First-principles data

DFT (LDA) run on C40 CrSi2 (space group P6222), under biaxial strain of -3% in the (0001) plane finished: calculated minimum direct band gap = 0.713 eV; vs lab value: unstrained CrSi2 (P6222): smallest direct gap = 0.67 eV (optical absorption)
PBEsol+SOC run on intermetallic SrAg3Ga (space group I4mm) finished: near-Fermi-level density of states (DOS, window half-width ≈ 0.2 eV) = 0.469 states/eV per atom
DFT-PBEsol run on Zn3InAlSe3S3 (space group P1) finished: enthalpy of formation = -0.7 eV/atom
DFT-PBEsol run on Nb2C (niobium carbide) (space group P-3m1) finished: lowest zone-centre optic mode frequency (negative when imaginary) = 155.3 cm-1
PET-MAD-S 1.6+D3(BJ) (machine-learned potential) run on Zn4S2SeTe (space group Pm) finished: bulk modulus = 66 GPa
DFT-PBEsol run on stannite Cu2ZnGeS4 (space group I-42m), +1.6% axial strain in the [001] direction finished: lowest zone-centre optic mode frequency (negative when imaginary) = 81.36 cm-1
PET-OMat-S (machine-learned potential) run on HfZrTi2P2 (hafnium zirconium titanium phosphide) (space group I4mm) finished: mean atomic volume = 16 Å³/atom
MACE-MPA-0 (machine-learned potential) run on intermetallic MgSc2Ni (space group P4/mmm) (remark: without LO-TO splitting) finished: top zone-centre optical mode = 222 cm-1
DFT-PBEsol run on Cr2Ta2C3 (chromium tantalum carbide) (space group C2/m), under biaxial strain of +3% in the (010) plane finished: near-Fermi-level density of states (DOS, window half-width ≈ 0.2 eV) = 0.482 states/eV per atom, E_strained − E_unstrained = 32.68 meV atom⁻¹, average of the two in-plane principal stresses (tension taken as positive) = 15.57 GPa
DFT-HSE06 run on Mg2PbGeBi4 (space group I-4) finished: enthalpy of formation = 0.0 eV/atom
MACE-MPA-0 (machine-learned potential) run on intermetallic RhAg (space group Pm-3m) finished: mean atomic volume = 16 Å³/atom
BEEF-vdW run on Pb4At5I3 (space group Cm) finished: enthalpy of formation = -0.8 eV/atom
PBEsol+DMFT run on L12 Ni3Pd finished: maximum long-time d-shell magnetic moment in the paramagnetic phase = 0.454 Bohr magnetons, largest instantaneous d-shell magnetic moment = 1.046 Bohr magnetons, effective mass enhancement = 2.731
DFT-r2SCAN run on La4S2TeSeH4 (space group C2/m), +0.8% biaxial strain in the (001) plane finished: lowest zone-centre optic mode frequency (negative when imaginary) = 80.93 cm-1, ⟨ε∞⟩ = 7.279, directionally averaged long-wavelength refractive index = 2.698
DFT (LDA) run on YScV2O8 (yttrium scandium vanadium oxide) (space group I-4) (remark: doubtful) finished: harmonic average of the effective mass of holes over crystal directions = 1.820 m0
DFT (LDA) run on CaZn3Se4 (space group P-43m) finished: enthalpy of formation = -0.8 eV/atom